DFT results

According to DFT (r2SCAN), CaZrO3 (space group R-3) has a c_v at 298 K of 0.547 J g⁻¹ K⁻¹.

At the DFT (r2SCAN) level, HgZn3S4 (space group Pmn21) shows a c_v at 298 K of 0.347 J g⁻¹ K⁻¹.

At the DFT (r2SCAN) level, MgNb2S4 (space group Pnnm, No. 58) shows a c_v at 298 K of 0.444 J g⁻¹ K⁻¹.

According to DFT (r2SCAN), calcium fluoride (CaF2) (space group Fm-3m, No. 225) has a c_v at 298 K of 0.835 J g⁻¹ K⁻¹.